Simulation summary

Crystal	Case	Functional	Remark	Result
clean α-Al2O3(0001) surface	etch step *AlCl + HCl(g) → *AlCl-Cl + H (on 1 O) (HCl splitting its H-Cl bond; once the site has reacted with 1 HCl), 1.37 nm² cell	ωB97M-V//r2SCAN+rVV10	not checked against measurements; a barrierless path may exist	activation barrier (from the adsorbed state) 0.83 eV; transition-state energy (relative to the separated reactants) 0.03 eV; reverse barrier 0.27 eV
gaseous (CF3)2CHOH	name: hexafluoroisopropanol	ωB97M-V//ωB97X-D3(BJ)	not checked against measurements	adiabatic electron affinity (the anion is rearranged) 0.15 eV
B at the bcc Mo Σ19(116)[1-10] STGB	interstitial, 3.27 solute atoms per nm²	LAK + Landauer transport	the same calculation in r2SCAN missed its lab check on pure metals' clean boundaries; may not be converged	specific resistance added to the clean boundary's 0.066 fΩ m²; specific resistance 0.962 fΩ m²; mean electron reflection probability 53.5 %; Landauer conductance per area 0.5559 ×10¹⁵ S/m²
wurtzite AlN in which Zn replaces 18.8% of the cations and 6.25% of the N sites are left vacant for charge compensation	stress-free, one quasi-random Al39Zn9N45 cell, lowest unconstrained path found for polarization reversal in 48 formula units	HSE06 on r2SCAN+rVV10 geometries	-	calculated band gap (at the transition state) 2.34 eV